First-principles data

- Ca4Se3 [R-3m, No. 166]: r2SCAN+rVV10 transport spin polarization (negative if minority spins dominate) 0.00 %, r.m.s. velocity on the Fermi surface 2.96 10⁵ m/s, lowest Drude plasma frequency in any crystal direction 0.59 eV, resistivity–MFP product 134.9 10⁻¹⁶ Ω m², ρλ along the best axis 100.0 10⁻¹⁶ Ω m², (ρλ)_max (worst axis) 446.8 10⁻¹⁶ Ω m²